Calculated properties

Calculations on gaseous TiF4(NH3) (name: amminetetrafluorotitanium) with binary-encounter-Bethe (BEB) theory on G0W0 levels//ωB97X-D3(BJ) (remark: not checked against measurements) yield a total electron-impact ionization cross section at 15 eV of 0.147 Å², a total electron-impact ionization cross section at 20 eV of 1.92 Å², a total electron-impact ionization cross section at 30 eV of 5.28 Å², a total electron-impact ionization cross section at 50 eV of 8.81 Å², a total electron-impact ionization cross section at 70 eV of 10.3 Å² and a total electron-impact ionization cross section at 100 eV of 11.0 Å².

With binary-encounter-Bethe (BEB) theory on G0W0 levels//ωB97X-D3(BJ), we obtain for gaseous SO2F (name: fluorodioxosulfur) (remark: not checked against measurements) a total electron-impact ionization cross section at 15 eV of 0.190 Å², a total electron-impact ionization cross section at 20 eV of 1.12 Å², a total electron-impact ionization cross section at 30 eV of 3.15 Å², a total electron-impact ionization cross section at 50 eV of 5.34 Å², a total electron-impact ionization cross section at 70 eV of 6.20 Å² and a total electron-impact ionization cross section at 100 eV of 6.52 Å².

Calculations on gaseous AuF3 (name: gold trifluoride) with binary-encounter-Bethe (BEB) theory on G0W0 levels//ωB97X-D3(BJ) (remark: not checked against measurements) yield a total electron-impact ionization cross section at 15 eV of 0.216 Å², a total electron-impact ionization cross section at 20 eV of 1.71 Å², a total electron-impact ionization cross section at 30 eV of 4.51 Å², a total electron-impact ionization cross section at 50 eV of 7.35 Å², a total electron-impact ionization cross section at 70 eV of 8.47 Å² and a total electron-impact ionization cross section at 100 eV of 8.96 Å².